Simulation summary

Q: What does optB88-vdW//r2SCAN+rVV10 give for an inhibitor layer of pinacolborane (bound by HBpin → HBpin*) on bare TiN(100) (1.78 nm² cell) (remark: r2SCAN+rVV10 missed its lab check on layers' densities and losses; its electronic state is in doubt)?
A: The maximum coverage before sites run out or added molecules gain over 0.5 eV less than the first is 2.2 molecules per nm².